DFT results

Compound & Space group & Case & Theory & Remark & Result \\
\hline
monoclinic SnK$_{2}$Br$_{4}$ & C2/m & (100) facet, 18.6 Å thick film & optB88-vdW & doubtful: it includes the strain energy of another functional's geometry & specific surface energy 0.23 J m-2 \\
monoclinic Bi$_{2}$CuS$_{4}$ & C2/m & - & r²SCAN & - & near-Fermi-level density of states (DOS, window half-width ≈ 0.4 eV) 0.435 states/eV per atom \\
cubic Al$_{12}$Ru & Im-3 & - & PBEsol & - & isotropic Poisson ratio (VRH) 0.239; longitudinal wave velocity of the polycrystalline aggregate 7.384 km s⁻¹; transverse elastic wave velocity in the polycrystal 4.325 km s⁻¹; Θ$_{D}$ (elastic) 566.4 K \\
ZrWGe & Pnma & neutral He interstitial, 24-atom cell, from the pure elements & r2SCAN+rVV10 & doubtful: it includes the strain energy of another functional's geometry & defect formation energy 4.17 eV \\